Task: estimate the r2SCAN result for Y/Nb co-substituted Pca2₁ ZrO2 (Y on 12.5% of cation sites, Nb on 12.5% of cation sites) (zero pressure, single Zr24Y4Nb4O64 SQS realization, uniform (no nucleation or domain walls) switching through the tetragonal phase) (remark: the same calculation in r2SCAN+rVV10 missed its lab check; real films switch at far lower fields).
Answer: homogeneous-switching coercive field from the path's steepest slope, forward 5.3 MV/cm and intrinsic Ec from the steepest slope of the path (backward) 7.2 MV/cm